Computed values

Q: What does PBEsol give for Ti2In2N [R-3m, rhombohedral]?
A: The lowest optical phonon at the zone centre (negative if imaginary) is 54.96 cm⁻¹.

Q: What does LDA give for Rb3LuBr6 [R-3, rhombohedral]?
A: The formation energy is -2.07 eV per atom.

Q: What does PET-MAD-S 1.6 (machine-learned potential) give for B6N2P2SbAs [P1, triclinic]?
A: The shear modulus (Hill average) is 116.8 GPa, the Young's modulus (Hill average) is 280.2 GPa, the Poisson's ratio (Hill average) is 0.200, the longitudinal speed of sound in a polycrystal is 8.710 km/s, the transverse speed of sound in a polycrystal is 5.335 km/s and the elastic Debye temperature is 768.9 K.

Q: What does PBEsol give for Nb3Mo5 [Fmmm, orthorhombic]?
A: The resistivity at 300 K is 4.6 μΩ cm.

Task: estimate the PBEsol result for AlIrZn2 [I-4m2, tetragonal].
Answer: elastic constant C13 117.5 GPa, elastic constant C33 279.7 GPa, elastic constant C44 96.34 GPa, Drude plasma energy (mean over directions) 4.883 eV, Drude plasma energy (in the basal plane) 5.262 eV and Drude plasma energy (along c) 4.020 eV

Task: estimate the PBEsol result for MnFeAgAl3 [I4/mmm, tetragonal].
Answer: lattice constant a 4.025 Å, lattice constant c 19.65 Å, density 6.251 g/cm³ and mean distance to the nearest neighbour 2.538 Å

Q: What does HSE06 give for Bi2ScAlO6 [R-3, rhombohedral]?
A: The computed band gap is 3.83 eV.

Q: What does r2SCAN give for L21 MnCu2Sb (remark: without LO-TO splitting)?
A: The highest zone-center phonon frequency is 150 cm⁻¹.

Task: estimate the PET-OMat-S (machine-learned potential) result for LaYC4 [Cmmm, orthorhombic] (remark: without LO-TO splitting).
Answer: highest zone-center phonon frequency 1661 cm⁻¹

Task: estimate the r2SCAN+rVV10 result for kesterite Cu2ZnGeS4 (+3% biaxial strain in the (100) plane, other dimensions held).
Answer: energy relative to the unstrained cell 17.95 meV/atom and mean in-plane stress, positive in tension 4.911 GPa

Task: estimate the PBEsol result for Mg3Zn3SSe2Te3 [Pm, monoclinic].
Answer: volume 26.6 Å³ per atom

Task: estimate the PET-OMAD-S (machine-learned potential) result for Pb3CdS2Se2 [R3m] (-1.5% uniaxial strain along [11-20]).
Answer: energy relative to the unstrained cell 0.771 meV/atom and uniaxial stress, positive in tension -0.691 GPa

Q: What does r2SCAN give for SrAlGaB2O7 [R3, rhombohedral] (+3% biaxial strain in the (0001) plane)?
A: The computed smallest direct gap is 4.819 eV.

Task: estimate the PBEsol result for SnHfSiGeO7 [P1, triclinic].
Answer: mean electron effective mass 1.41 electron masses

Task: estimate the HSE06 result for LiCo2GaO4 [I-42m] (remark: not the ground state; without LO-TO splitting).
Answer: highest zone-center phonon frequency 655 cm⁻¹

Q: What does HSE06 give for Cs2Ba2AsSb [P4mm, tetragonal] (at 2 GPa)?
A: The computed band gap is 1.73 eV.

Task: estimate the rMGGAC result for BeAl2SiN4 [I-42m, tetragonal].
Answer: computed band gap 4.30 eV

Task: estimate the HSE06 result for Ti5In [P-62m, hexagonal] (-1% biaxial strain in the (0001) plane).
Answer: computed band gap 0.00 eV

Q: What does PBEsol give for RuCuAl6 [Fm-3m] (remark: doubtful)?
A: The density of states within about 0.2 eV of the Fermi level is 0.422 states/eV per atom.

Task: estimate the r2SCAN result for InAlAsSb [Pmm2, orthorhombic] (+2.4% uniaxial strain along [010]) (remark: without LO-TO splitting).
Answer: highest zone-center phonon frequency 333 cm⁻¹

Q: What does r2SCAN give for BeZn3SeTeS2 [Pmm2, orthorhombic]?
A: The static dielectric constant is 9.4.

Task: estimate the MACE-MPA-0 (machine-learned potential) result for B19 TiPt [Pmma, orthorhombic] (+2% biaxial strain in the (001) plane) (remark: without LO-TO splitting).
Answer: highest zone-center phonon frequency 203 cm⁻¹

Task: estimate the PBEsol result for GeSi9C2 [Pmm2, orthorhombic] (+0.8% uniaxial strain along [100]).
Answer: density of states within about 0.4 eV of the Fermi level 0.072 states/eV per atom, energy relative to the unstrained cell 0.460 meV/atom and uniaxial stress, positive in tension 1.086 GPa

Q: What does r2SCAN give for MgHfN2 [I-42d, tetragonal]?
A: The volume is 14.0 Å³ per atom.